We ran r2SCAN on ScPt6Zn5 in Cmmm and found that its C_abs/V of a small sphere in water (400–700 nm) is 16 μm²/μm³ and its C_abs/V of a small sphere in water (700–1350 nm) is 5.4 μm²/μm³.